First-principles data

We ran r²SCAN on Cd2STe (space group P-4m2) (biaxial ε_∥ = +1.5%, (110) plane) and found that its total energy per atom referenced to zero strain is 1.737 meV atom⁻¹ and its mean biaxial stress (tension positive) is 0.618 GPa.
When EuRh4B (space group P6/mmm) is calculated with PBE+U, the cell length a is 5.491 Å and the cell parameter along the c axis is 7.276 Å.
We ran EAM (force field) on Co3Pt2Ni3 (space group P-4m2) (biaxial ε_∥ = +1.6%, (001) plane) and found that its average volume per atom is 12 A^3/atom.
When GeSi3 (space group P3m1) (biaxial ε_∥ = +2%, (10-10) plane) is calculated with Tersoff (force field), the total energy per atom referenced to zero strain is 9.378 meV atom⁻¹ and the mean biaxial stress (tension positive) is 3.552 GPa.
We ran GGA-PBE on Ge3C (space group Cm) and found that its ⟨d⟩ from the C site to its 4 NNs is 2.119 Å.
When SrYCo14Ni3 (space group R3m) is calculated with GGA-PBE, the total magnetic moment per atom is 1.2 μ_B/atom.
When Cs2CuInBr6 (space group P4/mmm) is calculated with optB88-vdW, the average DOS within approximately ±0.2 eV of the Fermi level is 0.157 states/eV per atom.
When InGaP2 (space group Cm) (biaxial ε_∥ = +1%, (001) plane) is calculated with GGA-PBEsol, the computed bandgap energy is 0.9 eV. In experiments on unstrained InGaP2 (phase not stated), the band gap is 1.86 eV (lattice-matched to GaAs; varies with ordering).
We ran MACE-MPA-0 (machine-learned potential) on Ba2SmCu3O7 (space group Pmmm) ((001) in-plane biaxial strain of +2.4%, no out-of-plane cell relaxation) and found that its mean biaxial stress (tension positive) is 6.694 GPa.
We ran GGA-PBE on Nb3Ru2Al7 (space group Fmmm) and found that its average DOS within approximately ±0.4 eV of the Fermi level is 0.700 states/eV per atom.
When a sheet of CdTeMoO6 (+1.5% biaxial strain in its plane) is calculated with HSE06@PBE, the computed minimum direct energy gap is 4.989 eV.
We ran GW (G₀W₀@PBE) on LaYIn2O6 (space group P3m1) (under an applied pressure of 9 GPa) and found that its computed minimum direct energy gap is 2.951 eV.
We ran r²SCAN on Mo2As2O (space group R-3m) (uniaxially strained by +3% along [0001]) and found that its computed bandgap energy is 0.0 eV.
When Ga7As6Sb (space group I-4m2) (biaxial ε_∥ = +1.6%, (001) plane) is calculated with GGA-PBEsol, the total energy per atom referenced to zero strain is 3.692 meV atom⁻¹ and the mean biaxial stress (tension positive) is 1.631 GPa.
When L10 TiGa (biaxial ε_∥ = +0.8%, (001) plane) is calculated with GGA-PBEsol, the average volume per atom is 15 A^3/atom.
When β-TiBr3 (biaxial ε_∥ = +3.6%, (0001) plane) is calculated with PBE+D3(BJ), the (0001) out-of-plane strain is -0.396 %.